DFT results

When neutral V_Se (next to 2 Cr, 1 Cu and 1 Sb) in Cu₂Cr₃SbSe₈ (space group #166) (28-atom cell) is calculated with HSE06, the net spin moment of the cell is 17.72 μB and the largest spin moment on one atom is 3.213 μB.
We ran MACE-MPA-0 (machine-learned potential) on CsRbK₂Lu₄P₄O₂ (space group #38) and found that its volume is 25.9 Å³/atom.
When neutral V_S (site 2 of 2) in potassium titanium sulfide (KTiS₂) (space group #160) (28-atom cell, from the pure elements) is calculated with vdW-DF3-opt1 (remark: doubtful: it includes the strain energy of another functional's geometry), the formation energy is 3.81 eV.
When a (101)-oriented surface of Ru-Ir-Zn compound Ru₂Ir₃Zn (space group #123) (13.1 Å film) is calculated with vdW-DF3-opt1, the density of states within about 0.2 eV of the Fermi level is 0.947 states/eV per atom.
When a (110)-oriented surface of Rh-Ni-Al compound Rh₂NiAl (space group #225) (6.2 Å film) is calculated with HSE06, the computed band gap is 0.00 eV.
When a (010)-oriented surface of Rh₂O₃(II) (10.3 Å film) is calculated with r2SCAN, the work function is 5.53 eV.
We ran HSE06 on the (110) surface of ScHfRuCo (space group F-43m) (6.7 Å film) and found that its work function is 4.14 eV.
We ran HSE12s on a (101)-oriented surface of nickel niobium germanide (NiNbGe₂) (space group #129) (10.1 Å film) (remark: doubtful: it includes the strain energy of another functional's geometry) and found that its surface energy is 1.89 J/m2.
When vanadium chromium selenide (V₃CrSe₈) (space group #166) is calculated with LDA, the density of states within about 0.4 eV of the Fermi level is 0.775 states/eV per atom and the largest spin moment on one atom is 0.000 μB.
We ran r2SCAN on Ru_Ir in cesium iridium oxide (Cs₃IrO₄) (space group #139) (1 in 4) (remark: doubtful: the run may have ended in a false, metastable or unconverged electronic or spin state) and found that its computed widest gap near the Fermi level is 0.642 eV and its computed gap between filled and empty levels is 0.000 eV.
We ran PBEsol on strontium magnesium hydride (SrMgH₄) (space group #36) and found that its computed widest gap near the Fermi level is 2.350 eV and its computed gap between filled and empty levels is 2.350 eV.
We ran PBEsol on a (101̄0)-oriented surface of Mn-Ir compound Mn₅Ir (space group #189) (3.8 Å film) (remark: doubtful) and found that its surface energy is 3.44 J/m2.
When the Sc-Pd-Zn compound Sc₃Pd₂Zn (space group #123) is calculated with HSE06, the computed band gap is 0.00 eV.
We ran HSE06 on the W-Mo-Al compound W₂MoAl (space group #40) and found that its density of states within about 0.4 eV of the Fermi level is 0.321 states/eV per atom.
We ran HSE06 on a (112̄0)-oriented surface of Sr-La-Rh compound Sr₂LaRh (space group #160) (4.1 Å film) (remark: doubtful: it includes the strain energy of another functional's geometry) and found that its surface energy is 0.38 J/m2.
When a (101̄0)-oriented surface of delafossite RhPdO₂ (4.4 Å film) is calculated with PET-OMat-S (machine-learned potential), the surface energy is 1.07 J/m2.